compound & space group & case & method & result \\
\hline
InGa3As3Sb & No. 8 & +4.5% uniaxial strain along [001] & LDA & volume 25.8 Å³ per atom \\
NbWMo2S8 & No. 25 & +2.4% uniaxial strain along [100] & rev-vdW-DF2 & longest Nb–neighbour distance in the first coordination sphere 2.454 angstrom; avg. transverse strain ε_T -0.448 % \\